According to SevenNet-l3i5 (machine-learned potential), WRuCu2 in Ama2 has a bulk modulus of 231 GPa.
At the HLE17 level, HfNb5N6 in P-6m2 shows a calculated band gap of 0.0 eV.
At the HSE level, HfTa3P4 in #221 shows an E_form of -0.7 eV per atom.
According to HSE, Al2RuPd in #225 (with the lattice vectors of Hf2RuPd) has a DOS within ~0.2 eV of EF of 0.415 states/eV per atom.
At the r2SCAN+rVV10 level, CaAgSeBr in #166 shows an E_form of -1.6 eV per atom.
According to PET-OMat-S (machine-learned potential), ZnSnBi2 in #122 (uniaxial [001] strain of +1.5%) has a lowest zone-centre optic mode frequency (negative when imaginary) of 35.34 1/cm.
According to r²SCAN, ordered Ba0.5Sr0.25Ca0.25Se in #10 has a hole conductivity effective mass (directional harmonic mean) of 0.533 m_0.
At the r²SCAN level, BaZnTe2O7 in #40 (-3% isotropic strain within the (001) plane) (remark: without LO-TO splitting) shows a highest optical phonon frequency at Γ of 819 1/cm.
At the MACE-MPA-0 (machine-learned potential) level, YSbO4 in #88 shows an E_form of -2.5 eV per atom.
At the GGA-PBEsol level, Ba4O3F2 in #12 shows a Debye temperature from elastic constants of 230.4 K.
According to vdW-DF3-opt2, ZrTaSeTe3 in #156 ((0001) biaxial strain, ε∥ = +1%, ε⊥ = 0) has a calculated band gap of 0.0 eV.
At the GGA-PBEsol level, CaFe2Si2 in Fmmm shows a calculated band gap of 0.0 eV.
At the GGA-PBEsol level, GeC2N4 in Pn-3m (remark: doubtful: two programs disagree under PBEsol) shows an E_form of 0.2 eV per atom.
According to PET-OMAD-S (machine-learned potential), ordered ZnS0.25Te0.75 in #160 has a volume of 26 Å³/atom.
According to PET-MAD-S 1.6 (machine-learned potential), RhAsSe in #198 (remark: without LO-TO splitting) has a highest optical phonon frequency at Γ of 270 1/cm.
At the MACE-MPA-0 (machine-learned potential) level, AgIrS2 in #166 shows a lowest zone-centre optic mode frequency (negative when imaginary) of 45.26 1/cm.